First-principles data

* Ag6InSn (space group #123): PBE unit-cell parameter a 4.263 Å, lattice constant c 8.447 Å
* Hf3Se5S (space group P31m): rev-vdW-DF2 formation energy -1.48 eV per atom